* gas-phase conversion of WO(CH3O)2Cl2 to WO(CH3O)3Cl via protonolysis by CH3OH with release of HCl: transition-state theory with Eckart tunneling on ωB97M-V//ωB97X-D3(BJ) (remark: this method missed its lab check on rates; overstated, as the saddle lies below the reactants) log10 of the high-pressure-limit rate constant (cm³ molecule⁻¹ s⁻¹) at 100 °C -13.6, log10 of the high-pressure-limit rate constant (cm³ molecule⁻¹ s⁻¹) at 200 °C -13.7, log10 of the high-pressure-limit rate constant (cm³ molecule⁻¹ s⁻¹) at 300 °C -13.8, log10 of the high-pressure-limit rate constant (cm³ molecule⁻¹ s⁻¹) at 400 °C -13.9